Simulation summary

Task: estimate the PBEsol result for Hf1 Ta4 (Fmmm, orthorhombic).
Answer: average volume per atom 18.3 Å3/atom